Simulation summary

Formula  Symmetry  Case  Method  Result  measured
Mo1 O5 P1  No. 85  -  r2SCAN+U+rVV10  calculated density 4.32 g/cm^3; energy above the convex hull of competing phases -43 meV atom⁻¹  density = 4.19 g/cm³ (single crystal, X-ray density, X-ray diffraction)
ScSbTe3  P21/m  -  r2SCAN+rVV10  calculated density 5.64 g/cm^3; energy above the convex hull of competing phases 15 meV atom⁻¹; cohesive energy (E_coh) 3.67 eV/atom  -
Cu1 F6 Pb1  No. 2  -  r2SCAN+rVV10  calculated density 6.07 g/cm^3; energy above the convex hull of competing phases 7 meV atom⁻¹; cohesive energy (E_coh) 3.59 eV/atom  -
Ca2 Ni1 O6 Te1  No. 14  -  r²SCAN  calculated density 5.20 g/cm^3; energy above the convex hull of competing phases -12 meV atom⁻¹; cohesive energy (E_coh) 4.96 eV/atom  -
Mn5Si3-type Zr5Si3  -  -  GGA-PBEsol  calculated density 5.98 g/cm^3; energy above the convex hull of competing phases 27 meV atom⁻¹; DOS at the Fermi level 0.39 per eV per atom  density = 5.88 g/cm³ (hexagonal, theoretical density)
Zr3AlC2 MAX phase  No. 194  -  r²SCAN  calculated density 5.61 g/cm^3; energy above the convex hull of competing phases 18 meV atom⁻¹; cohesive energy (E_coh) 6.84 eV/atom; DOS at the Fermi level 0.26 per eV per atom  density = 5.77 g/cm³ (theoretical density from lattice parameters)
Ta3 Te2  No. 139  -  LDA  calculated density 12.39 g/cm^3; energy above the convex hull of competing phases -1 meV atom⁻¹; DOS at the Fermi level 0.46 per eV per atom  -
CaFe2O4-type BaHo2O4  -  -  r2SCAN+rVV10  calculated density 8.32 g/cm^3; energy above the convex hull of competing phases -13 meV atom⁻¹  -
Ga1 Mg2 N4 P1  No. 31  -  r²SCAN  calculated density 3.89 g/cm^3; energy above the convex hull of competing phases 34 meV atom⁻¹; cohesive energy (E_coh) 4.57 eV/atom  -
N4 O3 Si3 Y2  No. 4  -  r²SCAN  calculated density 4.28 g/cm^3; energy above the convex hull of competing phases 1 meV atom⁻¹; cohesive energy (E_coh) 6.52 eV/atom  -
Cu64 F1  No. 216  NM calculation  r²SCAN  calculated density 9.06 g/cm^3; cohesive energy (E_coh) 3.85 eV/atom; DOS at the Fermi level 0.243 per eV per atom  -
Ag4 La3 Si4  No. 71  -  r²SCAN  calculated density 6.60 g/cm^3; energy above the convex hull of competing phases 29 meV atom⁻¹; cohesive energy (E_coh) 4.36 eV/atom; DOS at the Fermi level 0.42 per eV per atom  -
Au1 In7 Se16 Te4  No. 82  -  r2SCAN+rVV10  calculated density 5.83 g/cm^3; energy above the convex hull of competing phases 61 meV atom⁻¹; cohesive energy (E_coh) 3.08 eV/atom  -
Bi2 Ge2 La5  No. 64  -  r2SCAN+rVV10  calculated density 7.23 g/cm^3; energy above the convex hull of competing phases 31 meV atom⁻¹; cohesive energy (E_coh) 4.88 eV/atom; DOS at the Fermi level 0.73 per eV per atom  -
Bi1 Ti7  No. 139  -  r2SCAN+rVV10  calculated density 6.24 g/cm^3; energy above the convex hull of competing phases 34 meV atom⁻¹; cohesive energy (E_coh) 4.69 eV/atom; DOS at the Fermi level 0.82 per eV per atom  -
Ni2 Sm1 Sn2  No. 11  -  r²SCAN  calculated density 8.64 g/cm^3; energy above the convex hull of competing phases -30 meV atom⁻¹; DOS at the Fermi level 0.51 per eV per atom  -
Ag2 Gd1  No. 139  -  r²SCAN  calculated density 9.49 g/cm^3; energy above the convex hull of competing phases -25 meV atom⁻¹; cohesive energy (E_coh) 3.50 eV/atom; DOS at the Fermi level 0.36 per eV per atom  -
Ca23 Mg1 O32 Sn4  No. 65  -  r2SCANh  calculated density 3.78 g/cm^3; energy above the convex hull of competing phases 26 meV atom⁻¹  -
Ge1 Si1 Zr1  No. 63  NM calculation  r²SCAN  calculated density 6.06 g/cm^3; cohesive energy (E_coh) 5.37 eV/atom; DOS at the Fermi level 0.215 per eV per atom  -
As1 Ir1 V6  No. 200  -  r²SCAN  calculated density 8.91 g/cm^3; energy above the convex hull of competing phases 56 meV atom⁻¹; cohesive energy (E_coh) 5.24 eV/atom; DOS at the Fermi level 1.04 per eV per atom  -
Gd5Pd2Sb  I4/mcm  -  r²SCAN  calculated density 8.80 g/cm^3; energy above the convex hull of competing phases 32 meV atom⁻¹; cohesive energy (E_coh) 4.63 eV/atom; DOS at the Fermi level 0.95 per eV per atom  -
Li4Fe3Ti3Nb2O16  P1  -  r²SCAN  calculated density 4.37 g/cm^3; energy above the convex hull of competing phases 45 meV atom⁻¹; cohesive energy (E_coh) 5.90 eV/atom  -
kesterite AgCuZnSnSe4  -  -  r²SCAN  calculated density 5.65 g/cm^3; energy above the convex hull of competing phases 13 meV atom⁻¹; cohesive energy (E_coh) 3.15 eV/atom  -
Nb1 O8 Se2 Y1  No. 64  -  r²SCAN  calculated density 4.77 g/cm^3; energy above the convex hull of competing phases -15 meV atom⁻¹; cohesive energy (E_coh) 5.33 eV/atom  -
Li1 Pt2  No. 227  -  r²SCAN  calculated density 13.13 g/cm^3; energy above the convex hull of competing phases 72 meV atom⁻¹; cohesive energy (E_coh) 4.77 eV/atom; DOS at the Fermi level 0.35 per eV per atom  -
O4 Sc1 W1  No. 13  -  r2SCAN+U+rVV10  calculated density 7.15 g/cm^3  -
Rb2Sr(SeO3)2  R-3m  -  r2SCAN+rVV10  calculated density 3.15 g/cm^3; energy above the convex hull of competing phases 63 meV atom⁻¹; cohesive energy (E_coh) 4.16 eV/atom  -
Ba1 Mg1 O5 Tb2  No. 62  -  r²SCAN  calculated density 7.40 g/cm^3; energy above the convex hull of competing phases 14 meV atom⁻¹  -
MgIn2SnO6  R3  -  r²SCAN  calculated density 6.52 g/cm^3; energy above the convex hull of competing phases 19 meV atom⁻¹; cohesive energy (E_coh) 4.73 eV/atom  -
Mo12 Ni1 Si3  No. 47  -  r²SCAN  calculated density 9.26 g/cm^3; energy above the convex hull of competing phases 18 meV atom⁻¹; cohesive energy (E_coh) 5.63 eV/atom; DOS at the Fermi level 0.45 per eV per atom  -
C5 Y3  No. 123  -  r²SCAN  calculated density 4.53 g/cm^3; energy above the convex hull of competing phases 93 meV atom⁻¹; cohesive energy (E_coh) 6.67 eV/atom; DOS at the Fermi level 0.19 per eV per atom  -
O8 Sr3 Ta2  No. 15  -  r²SCAN  calculated density 6.29 g/cm^3; energy above the convex hull of competing phases 68 meV atom⁻¹; cohesive energy (E_coh) 6.63 eV/atom  -